DFT results

## fcc Cu Σ11 (332)[1-10] symmetric tilt GB with Cl at the boundary, occupying Cu lattice sites, 0.83 solutes per nm²
LAK + Landauer transport results
remark: the same calculation in r2SCAN missed its lab check on pure metals' clean boundaries; may not be converged
segregation-induced change in GB specific resistance: 0.092 fΩ m²
specific resistance: 0.279 fΩ m²
mean electron reflection probability: 23.8 %
ballistic Landauer conductance per unit area: 0.8536 ×10¹⁵ S/m²

## 3-hexyne adsorbed on Si(100)-(2×1), with one OH and one H on each dimer, and every OH on the same side of the row, coverage 0.85 per nm², intact
rev-vdW-DF2//r2SCAN+rVV10 results
remark: not checked against measurements; at best metastable, as a reacted form is lower in r2SCAN+rVV10
ΔE_ads (negative means binding): -0.60 eV

## hydroxylated monoclinic HfO2(001) with 7.6 bridging OH/nm², reaction O-H* + Hf(NEtMe)4 → O-Hf(NEtMe)3* + HNEtMe (first ligand exchange), slab model with a 1.06 nm² lateral cell
HSE06-D3(BJ)//r2SCAN+rVV10 results
remark: not checked against measurements; crowded by its periodic images
ΔE_ads before reaction (negative if bound): -2.51 eV

## ruthenium monosilicide (RuSi) (Pm-3m, #221), self-supporting film (orientation (110), thickness 0.82 nm), 4 atomic layers thick, [001] transport direction, T = 300 K
PBEsol + non-self-consistent spin-orbit coupling on rescaled r2SCAN geometries results
remark: not checked against measurements
ballistic conductance normalised to width: 8.81 G₀/nm
ballistic conductance normalised to cross-sectional area: 0.829 ×10¹⁵ S/m²
conductance per unit cross section relative to bulk in the ballistic limit: 1.89
conductivity relative to bulk at the same constant relaxation time: 1.18

## organosilicate glass (SiCOH) with one methyl group to three Si (modelled as Si30C10O55H30), reaction Si-O + H2 → Si-H + H-O of one molecule with one Si-O bond, at one 1.6 Å bond picked as typical, with the attacked Si bonded to 4 O, and the leaving O to 2 Si at an angle of 164° to the bond, in the product
r2SCAN+rVV10 results
remark: the glass is a bond-switching model
net Bader charge of the silicon atom under attack: 3.13 e
Bader effective charge of the departing O atom: -1.47 e
atoms-in-molecules (AIM) net charge of the molecule's attacking hydrogen: -0.65 e
q_Bader(transferred H): 0.65 e

## bond scission of adsorbed NH2NH that gives NHNH* and H* on molybdenum (111)
r2SCAN+rVV10//rev-vdW-DF2 results
remark: the same calculation in rev-vdW-DF2 missed its lab check
activation energy (Ea) relative to the adsorbed reactant state: 0.88 eV

## CO adsorbed on amorphous SiO2 with 2.1 OSiMe3 and 2.1 OH per nm², coverage 0.69 per nm², reacted: C2H3O (with CH3 from the surface, on Si)
r2SCAN+rVV10 results
remark: not checked against measurements; one small patch, and a learned potential made the glass; the surface is metastable, as it has a lower form; other products may be lower
adsorption energy of the reacted state relative to the gas-phase molecule (negative if exothermic): -0.25 eV

## platinum gallium phosphide (Pt5GaP) (P4/mmm, #123), structure optimized with r2SCAN
r2SCAN with spin–orbit coupling results
remark: the lattice has imaginary phonons at 295 K in one or more functionals
product of bulk resistivity and electron mean free path for current along a, with constant mean free path: 47.2 ×10⁻¹⁶ Ω m²
(ρ₀λ)_c, constant mean free path: 32.3 ×10⁻¹⁶ Ω m²
ρ0λ from the directionally averaged conductivity in the constant-mean-free-path approximation: 40.9 ×10⁻¹⁶ Ω m²

## amorphous Al2O3 with 7.2×10¹⁴ OH/cm², inhibitor layer of pinacolborane (bound by HBpin + H* → BC6H12O2* + H2), 1.11 nm² of surface per supercell
rev-vdW-DF2//r2SCAN+rVV10 results
remark: r2SCAN+rVV10 missed its lab check on layers' densities and losses; one patch of a glass that a learned potential made; the slab has a lower form
differential reaction energy per molecule between coverages of 0 and 0.9 nm⁻²: -1.62 eV
differential reaction energy per molecule between coverages of 0.9 and 1.8 nm⁻²: -1.69 eV
differential reaction energy per molecule between coverages of 1.8 and 2.7 nm⁻²: -1.38 eV
differential reaction energy per molecule between coverages of 2.7 and 3.6 nm⁻²: -0.49 eV

## amorphous form of In2O3, O atom (bonded to 3 In at 2.06 to 2.13 Å), defect-free, melt-quenched sample 4
r2SCAN with semicore states results
remark: such values missed their lab check; a learned potential made the glass
C_Q (e²qQ/h) of ¹⁷O: 5.29 MHz

## gaseous cyclo[C(C(CH2)(CH3))CHCHC(CH3)CHCH]
PBE0-D3(BJ) results
permanent dipole moment: 0.60 D
HOMO energy (E_HOMO): -6.35 eV
computed energy gap between the HOMO and LUMO: 5.51 eV
zero-point energy, E_ZPE: 497.0 kJ/mol
Sm° (T = 298 K): 411 J/(mol K)

## B3-type AlN with cation-site occupancies of 25% Mg and 25% Zr, zero pressure, one Al24Mg12Zr12N48 SQS
HSE06 on r2SCAN+rVV10 geometries results
remark: not checked against measurements
ΔE relative to wurtzite: 107.2 meV per formula unit

## the reaction HN(CH3)2* → N(CH3)2* + H* on Hf/N-terminated HfN(100)
harmonic transition-state theory on RPBE//rev-vdW-DF2 results
remark: the program warned about an electronic state
log10 k_fwd (s⁻¹) at 200 °C: 4.3
log10 k_fwd (s⁻¹) at 300 °C: 5.9
log10 k_fwd (s⁻¹) at 400 °C: 7.0
log10 of the backward rate constant in site⁻¹ s⁻¹ at 300 °C and unit coverages: -3.1
log10 of the reactive sticking coefficient at 300 °C: -8.4

## gaseous C7H4N (SMILES N#Cc1[c]cccc1)
ωB97M-V//ωB97X-D3(BJ) results
remark: not checked against measurements
first adiabatic ionization energy: 8.90 eV

## O at the (11-23)[1-100] symmetric tilt grain boundary in hcp Ru, 1.21 solute atoms per nm²
PBEsol results
remark: the same calculation in r2SCAN missed its lab check
minimum segregation energy over all sites, relative to the most stable bulk Ru site (negative if bound): -1.86 eV

## the aqueous cleavage of the Ge-O bond of Ge(OH)2F-OGe(OH)3 (a cluster model of GeO2) by water, 3 further explicit waters, in pure water, associative path
ωB97M-V/C-PCM//B3LYP-D4 results
remark: this method missed its lab check
Gibbs free energy of association of the separated reactants into the reactant complex at 25 °C: 5.5 kJ/mol
ΔG‡(TS1) vs. separated reactants (Ge–O formation, 25 °C): 13.0 kJ/mol
free-energy difference at 25 °C (first intermediate, an adduct, minus separated reactants): 7.9 kJ/mol
Gibbs free energy of the second intermediate (adduct) relative to the separated reactants at 25 °C: 7.3 kJ/mol
Gibbs free energy change at 25 °C from the isolated reactants to the third transition state (transfer of hydrogen): 4.9 kJ/mol
Int3 adduct free energy vs. free reactants (25 °C): 8.8 kJ/mol

## SiO2 on biaxially strained Si0.75Ge0.25(001) (in-plane lattice constant of Si), Si dangling bond (backed by two Si and one Ge, a model of the Pb1 centre) near the interface, 1.0 Å into the Si0.75Ge0.25 from interface 1, total charge 0, reaction: Si• + HF → Si-F + H
HSE06 results
remark: one path at one site in one model; a route with other bond changes is lower; an end point may not be fully relaxed; more than one step, with one saddle converged; not checked against measurements
apparent activation energy relative to the separated neutral dangling bond and gas-phase HF: 1.87 eV

## gas-phase reaction CoCp(CO)2 → Co(CO)2 + Cp
a collision-limit estimate on ωB97M-V//PBE0-D3(BJ) with Lindemann falloff results
remark: not checked against measurements; unsure, as CCSD(T) disagrees
decadic logarithm of the maximum rate coefficient in s⁻¹ at 300 °C in 100 Pa of N2: -10.0

## gas-phase DEA reaction ClNO + e⁻ → NO⁻ + Cl
PBE0-D3(BJ)//ωB97X-D3(BJ) results
remark: not checked against measurements
thermochemical onset at 0 K: 1.47 eV

## ScF3(100) at its fivefold site, reaction Sc* + 3 F* + 2 SiBr4(g) → Sc vacancy + ScFBr2(g) + 2 SiFBr3(g) at a top Sc atom (originally bonded to 5 F), periodic surface cell, 1.62 nm² in area
r2SCAN+rVV10 results
remark: this method missed its lab check on which materials etch; the vacancy's form may be peculiar to r2SCAN+rVV10
overall reaction energy per removed atom: 4.48 eV

## regular network O atom close to the interface of amorphous HfO2 on amorphous In3GaZn2O8, 3.4 Å into the amorphous HfO2 from interface 1, total charge +1, reaction: among the atoms of O-H, a step that breaks O-H and forms Zn-O and O-H
r2SCAN + transition-state theory with a kT/h prefactor results
remark: one path at one site in one model; a more direct path may be much lower; may include a change elsewhere in the stack; not checked against measurements
lg(kf/s⁻¹), ZPE-corrected, at 125 °C: -1.6
lg(kf/s⁻¹), ZPE-corrected, at 400 °C: 4.5
log10 of the ZPE-corrected reverse rate constant in s⁻¹ at 125 °C: -1.9
log10 of the ZPE-corrected reverse rate constant in s⁻¹ at 400 °C: 4.4

## titanium germanide (Ti5Ge3) (P6_3/mcm, #193), structure optimized with r2SCAN
HSE06 results
average Fermi velocity: 3.63 ×10⁵ m/s

## the reaction CHNH* → CNH* + H* on Al/Ni-terminated NiAl(110)
RPBE//rev-vdW-DF2 results
activation energy (Ea) relative to the adsorbed reactant state: 1.10 eV

## isolated slab with 16 metal-atom layers built from bulk P21/c Hf0.5Zr0.5O2 in the (011) orientation, alternating Hf and Zr planes, bare surfaces
r2SCAN+rVV10 results
remark: not checked against measurements; the k-mesh can miss a band edge
ionisation energy on the higher-vacuum-level side: 6.28 eV
E_vac − E_VBM at the surface with the lower E_vac: 6.25 eV
χ (face with higher E_vac): 2.09 eV
electron affinity of the surface with the lower vacuum level: 2.06 eV
computed bandgap (counting any surface states): 4.19 eV